DFT results

| Compound | Symmetry | Method | Result |
|---|---|---|---|
| RbNa2H2F | No. 119 | HSE06 | calculated direct gap Eg^dir 4.75 eV |
| Li2Hf(CN2)3 | No. 167 | HSE06 | calculated direct gap Eg^dir 3.86 eV |
| SrCuAs | No. 194 | HSE06 | calculated direct gap Eg^dir 0.94 eV; ρ_calc 5.55 g/cc; E_compound − E_competing phases -138 meV per atom |
| CsNaZnTe2 | No. 15 | HSE06 | calculated direct gap Eg^dir 2.74 eV |
| Rb2TlSn3F9 | Amm2 | HSE06 | calculated direct gap Eg^dir 4.48 eV; calculated band gap with SOC 4.16 eV |
| Cs2LiAlF6 | No. 164 | r²SCAN+rVV10 | calculated direct gap Eg^dir 8.29 eV |
| IrSbS | Pmn21 | HSE06 | calculated direct gap Eg^dir 2.41 eV |
| KBF4 | No. 121 | r2SCAN | calculated direct gap Eg^dir 8.97 eV |
| AgSbP2Se6 | P21 | HSE06 | calculated direct gap Eg^dir 2.00 eV |
| XeCl2 | No. 72 | r2SCAN | calculated direct gap Eg^dir 2.79 eV |
| KHgBr | No. 129 | HSE06 | calculated direct gap Eg^dir 4.32 eV; ρ_calc 3.44 g/cc |
| LiTl4F5 | No. 87 | HSE06 | calculated direct gap Eg^dir 3.26 eV |